Computed values

With WC, we obtain for InAlCO in P3m1 ((0001) biaxial strain, ε = -1.2%) (remark: doubtful: the average over energy may be far from the value at the Fermi level itself, and can even change the other way) an electronic DOS in a window of about ±0.2 eV centered on the Fermi energy of 0.142 states/eV per atom. Calculations on Na<sub>4</sub>Au<sub>3</sub> in Cmmm ((001) biaxial strain, ε = +0.5%) with DFT-PBEsol yield an electronic DOS in a window of about ±0.2 eV centered on the Fermi energy of 0.261 states/eV per atom, an E(ε) − E(0) of 0.256 meV/atom and a half-trace of the in-plane stress tensor (compression negative) of 0.456 GPa. Calculations on GeTe (germanium telluride) in P6<sub>3</sub>/mmc with rev-vdW-DF2 (remark: doubtful) yield an electronic DOS in a window of about ±0.2 eV centered on the Fermi energy of 0.113 states/eV per atom. Calculations on HfTi<sub>3</sub>C<sub>3</sub>N in R3m with DFT-PBE yield an electronic DOS in a window of about ±0.2 eV centered on the Fermi energy of 0.176 states/eV per atom. Calculations on TaNbCo6 in P-6m2 (+2.4% uniaxial strain along [0001]) with DFT-PBEsol yield an electronic DOS in a window of about ±0.2 eV centered on the Fermi energy of 0.980 states/eV per atom, an E(ε) − E(0) of 8.063 meV/atom and a uniaxial stress σ (positive in tension) of 9.609 GPa. With DFT-PBEsol, we obtain for Ga3Sb2As in P3m1 (+0.75% biaxial strain in the (0001) plane) an electronic DOS in a window of about ±0.2 eV centered on the Fermi energy of 0.034 states/eV per atom, an E(ε) − E(0) of 1.037 meV/atom and a half-trace of the in-plane stress tensor (compression negative) of 0.910 GPa. Calculations on RuNbO<sub>4</sub> in Cmmm with WC yield an electronic DOS in a window of about ±0.2 eV centered on the Fermi energy of 0.670 states/eV per atom, a spin polarization near E<sub>F</sub> of -9.92 % and a highest spin magnetic moment among all atomic sites of 0.135 μ_B. With DFT (r2SCAN), we obtain for Sc<sub>3</sub>W<sub>3</sub>Sb<sub>2</sub> in Amm2 (at 2 GPa) an electronic DOS in a window of about ±0.2 eV centered on the Fermi energy of 0.748 states/eV per atom.